Computed values

compound & symmetry & system & functional & remark & energy of formation [eV] \\
\hline
rhombohedral Hf2Zr2NbN5 & R3m & neutral V_N defect (next to 3 Nb and 3 Zr), 40-atom cell, from the pure elements & DFT (PBE) & - & 2.17 \\
Hf2CSn MAX phase & P63/mmc & neutral V_Sn defect, 32-atom cell, from the pure elements & DFT (PBEsol) & doubtful & 2.72 \\